Simulation summary

Task: estimate the HSE06 result for a V_{K}^× center (10-fold site) in K3MnH5 (#140) (36-atom cell, from the pure elements) (remark: not the ground state; doubtful: it includes the strain energy of another functional's geometry).
Answer: formation energy 2.8 eV

Task: estimate the r2SCAN+rVV10 result for a V_{Zn}^× center (site 2 of 7) in MgZn7S7Se (#156) (48-atom cell, from the pure elements).
Answer: formation energy 4.4 eV

Q: What does SevenNet-l3i5 (machine-learned potential) give for a V_{W}^× center in WNi3 (#139) (36-atom cell, W-rich)?
A: The formation energy is 1.8 eV.

Q: What does GGA-PBEsol give for an As_{Al}^× center (next to 6 As) in Al2PAs (#166) (32-atom cell, from the pure elements)?
A: The formation energy is 0.8 eV.

Q: What does revTPSS give for a La_{i}^× center in LaPt3Al2 (#63) (24-atom cell, from the pure elements) (remark: doubtful: it includes the strain energy of another functional's geometry)?
A: The formation energy is 1.7 eV.

Task: estimate the r2SCAN+rVV10 result for a Co_{Ni}^× center in CuCoNiS4 (#74) (28-atom cell, from the pure elements).
Answer: formation energy -0.3 eV

Q: What does SevenNet-0 (machine-learned potential) give for a V_{N}^× center in InGa4NAs4 (#160) (40-atom cell, from the pure elements)?
A: The formation energy is 0.1 eV.

Q: What does MACE-MPA-0 (machine-learned potential) give for a neutral H interstitial in MoCoNi2 (I4/mmm) (36-atom cell, from the pure elements)?
A: The formation energy is 0.0 eV.

Q: What does revTPSS give for a Pt_{S}^× center in a sheet of PtS2 (36-atom cell, S-rich) (remark: doubtful: it includes the strain energy of another functional's geometry)?
A: The formation energy is 3.2 eV.

Task: estimate the GGA-PBEsol result for a Mn_{V}^× center in VCr2Mn3 (#123) (24-atom cell, from the pure elements).
Answer: formation energy 0.7 eV

Q: What does MACE-MPA-0 (machine-learned potential) give for a Sn_{Te}^× center in HfSnS2Te2 (#164) (24-atom cell, from the pure elements) (remark: doubtful: it includes the strain energy of another functional's geometry)?
A: The formation energy is 1.6 eV.

Task: estimate the rMS-RPBEl result for a N_{i}^× center in Pt3In (#12) (32-atom cell, Pt-rich) (remark: doubtful: it includes the strain energy of another functional's geometry).
Answer: formation energy 3.3 eV

Q: What does GGA-PBEsol give for a V_{Pt}^× center (5-fold site) in CaPt2ZnSi (#129) (30-atom cell, from the pure elements)?
A: The formation energy is 2.2 eV.

Task: estimate the HSE06 result for a V_{As}^× center (next to 3 Ga and 1 In) in In3Ga4As2Sb5 (#1) (28-atom cell, from the pure elements) (remark: doubtful: it includes the strain energy of another functional's geometry).
Answer: formation energy 2.9 eV

Task: estimate the HSE06 result for a V_{Ru}^× center (site 1 of 2) in Ti5Ru4Ga (#123) (40-atom cell, from the pure elements) (remark: doubtful: it includes the strain energy of another functional's geometry).
Answer: formation energy 3.1 eV

Q: What does r²SCAN give for a neutral P vacancy (site 2 of 2) in Ga2Al2P3Sb (Amm2) (32-atom cell, from the pure elements)?
A: The formation energy is 4.2 eV.

Task: estimate the PET-MAD-S 1.6 (machine-learned potential) result for a Ti_{Ru}^× center in Ti2RuZn (#123) (32-atom cell, from the pure elements).
Answer: formation energy 1.3 eV

Q: What does LDA give for a Zn_{Zr}^× center in Zr2Zn3 (#127) (30-atom cell, Zr-rich) (remark: doubtful: it includes the strain energy of another functional's geometry)?
A: The formation energy is 2.5 eV.

Task: estimate the HSE06 result for a V_{Ge}^× center (4-fold site) in Sr2Cu4AlGe3 (#115) (30-atom cell, from the pure elements) (remark: doubtful: it includes the strain energy of another functional's geometry).
Answer: formation energy 1.9 eV

Q: What does r2SCAN+SOC give for a Vac_{Si}^× center (next to 4 Si, 2 Ta, 1 Ti and 1 V) in TiTa2VSi8 (#5) (36-atom cell, from the pure elements) (remark: doubtful: it includes the strain energy of another functional's geometry)?
A: The formation energy is 0.1 eV.

Task: estimate the r²SCAN result for an Al_{Sb}^× center (next to 2 Ga and 2 In) in InGa2AlSb4 (#115) (32-atom cell, from the pure elements).
Answer: formation energy 1.7 eV

Task: estimate the MACE-MPA-0 (machine-learned potential) result for a neutral La-on-Co antisite in CaLaCo4P4 (P4/mmm) (40-atom cell, from the pure elements).
Answer: formation energy 3.5 eV

Task: estimate the WC result for a B_{i}^× center in Nb2Mo3 (#166) (35-atom cell, Nb-rich) (remark: doubtful: it includes the strain energy of another functional's geometry).
Answer: formation energy 1.0 eV

Q: What does GGA-PBEsol give for a V_{Ru}^× center (next to 2 Al, 3 Ni, 3 Ru and 6 Ti) in Ti2Ru2NiAl (#156) (36-atom cell, from the pure elements)?
A: The formation energy is 2.0 eV.

Task: estimate the GGA-PBEsol result for a V_{Mn}^× center (site 1 of 2) in YMnGeO5 (#2) (32-atom cell, from the pure elements).
Answer: formation energy 4.3 eV

Task: estimate the HSE06 result for a H_{i}^× center in RuMn3S6 (#148) (30-atom cell, from the pure elements) (remark: not the ground state; doubtful: it includes the strain energy of another functional's geometry).
Answer: formation energy 0.8 eV

Q: What does BLYP give for an O_{i}^× center in CaPtP (#198) (24-atom cell, from the pure elements) (remark: doubtful: it includes the strain energy of another functional's geometry)?
A: The formation energy is -2.7 eV.

Task: estimate the SevenNet-l3i5 (machine-learned potential) result for a Zn_{Cd}^× center (site 1 of 2) in MgCd2Zn3S6 (#8) (36-atom cell, from the pure elements).
Answer: formation energy -0.4 eV

Q: What does PET-OMAD-S (machine-learned potential) give for a V_{Sr}^× center in SrCaZn2Si2 (#164) (24-atom cell, from the pure elements)?
A: The formation energy is 3.3 eV.

Q: What does GGA-PBEsol give for a V_{Ga}^× center in GaAl3N2As2 (#6) (32-atom cell, from the pure elements)?
A: The formation energy is 2.4 eV.

Task: estimate the r²SCAN result for a V_{Sn}^× center (next to 4 Au and 2 Cu) in Au4CuInSn6 (#1) (24-atom cell, from the pure elements).
Answer: formation energy 1.2 eV

Q: What does SCAN+rVV10 give for an Y_{Al}^× center in Y3IrPd2Al3 (#157) (27-atom cell, from the pure elements) (remark: doubtful: it includes the strain energy of another functional's geometry)?
A: The formation energy is 1.1 eV.